Calculated properties

Q: What does r2SCAN give for an O atom (bonded to 2 In and 2 Zn at 2.03 to 2.26 Å) in amorphous indium-zinc oxide (1:2 In:Zn) (pristine, quenched model 3) (remark: such values missed their lab check; a learned potential made the glass; the sign means little, as η is near 1)?
A: The C_Q(¹⁷O) is -1.92 MHz and the asymmetry parameter of the nuclear quadrupole interaction is 0.93.

Task: estimate the r2SCAN result for an O atom (bonded to 3 In and 1 Ga; 2.68 Å from the defect) at an O vacancy holding one H (charge -1; as H on metal; the missing O was bonded to 2 In and 1 Ga; nearest metals Ga at 1.6 Å, In at 1.9 Å, In at 2.4 Å, In at 3.1 Å and Ga at 3.1 Å) in amorphous indium-gallium oxide (2:1 In:Ga) (remark: such values missed their lab check; a learned potential made the glass; metals trap two of the electrons, and in HSE06 such forms are almost never as stable as charge +1).
Answer: C_Q(¹⁷O) 2.01 MHz and asymmetry parameter of the nuclear quadrupole interaction 0.28

Task: estimate the HSE06 on r²SCAN geometries result for an O atom (bonded to 2 In and 2 Ga at 2.00 to 2.22 Å) in amorphous In-Ga oxide (In:Ga = 1:2) (defect-free, quenched sample 4) (remark: such values missed their lab check; a learned potential made the glass).
Answer: C_Q(¹⁷O) 1.80 MHz

Q: What does HSE06 on r²SCAN geometries give for an O atom (bonded to 2 In and 2 Ga at 1.94 to 2.24 Å) in amorphous indium-gallium oxide (1:1 In:Ga) (pristine, quenched model 5) (remark: such values missed their lab check; a learned potential made the glass)?
A: The C_Q(¹⁷O) is 3.47 MHz.